Computed values

diamond-cubic Ge, Zn interstitial, at the measured lattice, charge +1, spin 1/2, about Td symmetry, nucleus: Ge with 4 Ge at 2.44 to 2.45 Å, 10.11 Å from the atom with the most spin, mean of 12 alike by HSE (remark: probably depends on the cell's size; the isotropic part lacks core polarization) => isotropic ⁷³Ge hyperfine coupling a -2.70 MHz, axial ⁷³Ge hyperfine coupling b (A∥ = a + 2b) -0.12 MHz